DFT results

compound	space group	method	remark	formation energy per atom [eV atom⁻¹]
Mg2BeHg9S6Te6	Cm	r2SCAN	-	-0.38
trigonal Al3 As3 In1 Sb1	P3m1	r2SCAN+rVV10+SOC	doubtful: it includes the strain energy of another functional's geometry	-0.41
orthorhombic ordered LaP$_{0.8}$As$_{0.2}$	Immm	N12	doubtful: it includes the strain energy of another functional's geometry	-1.46
tetragonal Nb-V-Pt compound Nb$_6$VPt	I4/mmm	optB88-vdW	doubtful: it includes the strain energy of another functional's geometry	-0.16